InGaZnO4 in P2/m, Zn_{Ga}-Si_{Ga} associate, chemically ordered cations, lowest-energy relaxed structure in each charge state
functional: HSE
remark: not checked against measurements
relaxation volume (charge +1, Fermi level at the valence band top): 3.7 Å³
relaxation volume (charge +1, Fermi level at the conduction band bottom): 7.4 Å³

Ru in P63/mmc, interstitial nitrogen at a coherent (10-11) twin boundary
functional: PBEsol on r²SCAN geometries
remark: not checked against measurements
segregation energy (on the lowest site in the fault, negative if bound): -0.662 eV

pristine Mo(110), reaction MoCl5 → MoCl4* + Cl* at a full inhibitor layer of butylphosphonic acid (bound by BuPO3H2 → PC4H10O3* + ½ H2; 5.9 per nm²), surface cell area 1.54 nm²
functional: rev-vdW-DF2//r²SCAN+rVV10
remark: not checked against measurements; from a constrained structure, not a true saddle
transition-state energy (relative to the separated reactants): 6.64 eV

α-cristobalite SiO2(101) with 4.9 OCH3 per nm² and adsorbed NH3, non-dissociative adsorption, θ = 0.61 nm⁻²
functional: r²SCAN+rVV10
remark: distant slab atoms move, so it may depend on the cell's size; at best metastable, as a reacted form is lower in r2SCAN+rVV10
deformation energy of the surface: 0.08 eV
deformation energy of the adsorbate: 0.00 eV
interaction energy of the deformed adsorbate and surface: -0.37 eV
nonlocal dispersion term of the adsorption energy: -0.12 eV
zero-point energy change on adsorption: 0.06 eV
highest harmonic wavenumber of the adsorbate: 3571 cm-1

baddeleyite-type HfO2, S_{O}, O site, CN = 3 (Hf), d_avg = 2.08 Å, M = 0 μB (q = +4), 1 μB (q = +3), metastable at q = +3
functional: HISS
remark: it has rearranged away from the named sites; the same atoms are lower as another defect; one charge is never the lowest (negative U); this method missed its lab check
transition level above valence band (+4/+3): 2.73 eV
transition level below conduction band (+4/+3): 3.85 eV

adsorbate-free Si(100) with buckled Si-Si dimers in a p(2×2) arrangement, Mo atom (in ClMoO2; bonded to 2 O and Cl, and to Si of the surface) of the adsorbed product of the step MoO2Cl2 → MoO2Cl* + Cl*, θ = 0.85 nm⁻²
functional: PBEsol ΔSCF on r²SCAN+rVV10 geometries
remark: not checked against measurements; the product may have lower forms; less sure, as electrons probably drifted into a level that the hole pulls down; about the mean of a spin-split line; less sure for a transition metal in a compound
core-level Mo 3d5/2 binding-energy shift (relative to Mo bonded to 2 O and 2 Cl in gaseous MoO2Cl2): -4.80 eV